tetragonal zinc germanate (I-42d, #122), lattice parameters set to Zn₂SiO₄ values
functional: Hartree-Fock
calculated bandgap energy: 13.21 eV
observed: unstrained Zn2GeO4 (R-3): band gap 4.9 eV (300 K)

orthorhombic Sn₃Rh₃Zr₃Li₂Na (Imm2, #44), at 3 gigapascals
functional: DFT (PBEsol)
calculated bandgap energy: 1.37 eV

HfNiAg (I4mm)
functional: HSE06 hybrid DFT
calculated bandgap energy: 0.00 eV

monoclinic Bi₂SrO₄ (C2/m, #12), (100) biaxial strain, ε_∥ = +1.5%, ε_⊥ = 0
functional: PBE0+SOC
calculated bandgap energy: 4.31 eV

orthorhombic Al₂Mn₂SiGe (Imma, #74)
functional: r2SCAN meta-GGA
calculated bandgap energy: 0.00 eV

trigonal Ga₂Pd₂ScLa (P-3m1, #164)
functional: r2SCAN+rVV10
calculated bandgap energy: 0.00 eV

O3-lithium cobalt oxide, under uniaxial strain of +3.6% in the [1-100] direction, other dimensions fixed
functional: HSE06 hybrid DFT
calculated bandgap energy: 4.06 eV

InGa3P3As (R3m), -1.5% biaxial strain in the (0001) plane, other dimensions held
functional: GW (G0W0 from HSE06)
calculated bandgap energy: 1.51 eV

tetragonal AgPt₂Ta (I4/mmm, #139)
functional: HSE06 hybrid DFT
calculated bandgap energy: 0.00 eV

cubic Laves phase Co₂Zr, -1.6% uniaxial strain parallel to [001]
functional: HISS
calculated bandgap energy: 0.00 eV

orthorhombic Ni₂ZrMg (Immm, #71)
functional: HSE06 hybrid DFT
calculated bandgap energy: 0.00 eV

tetragonal Al₄Sr (I4/mmm, #139), lattice parameters set to SrMg₄ values
functional: HSE06 hybrid DFT
calculated bandgap energy: 0.00 eV

rhombohedral AlScY₂O₆ (R-3, #148), lattice parameters set to La₂ScAlO₆ values
functional: EV93
calculated bandgap energy: 4.61 eV

Hf4PdPt3Ge4 (P-43m), on the lattice of Ti4PdPt3Ge4
functional: HSE06 hybrid DFT
calculated bandgap energy: 1.37 eV

cubic ZrO2 (Fm-3m)
functional: DD-RSH-CAM
calculated bandgap energy: 6.02 eV
observed: band gap 5.8 eV (cubic fluorite, indirect)

stannite SnHgCu₂Te₄, applied [110]–[001] shear of +0.75%
functional: HSEsol
calculated bandgap energy: 0.28 eV